DFT results

## tetragonal TaTiN₂ (I4₁/amd), Fᵢ, alternative low-energy F site with 2 Ti + 1 Ta + 4 N neighbours, host N atoms pushed off their lattice sites, 0.78 Å from the closest ideal N site
r²SCAN results
remark: the real crystal is probably full of vacancies, unlike this ideal one
shortest F-Ti distance: 2.03 Å
shortest F-Ta distance: 2.12 Å
shortest F-N distance: 2.17 Å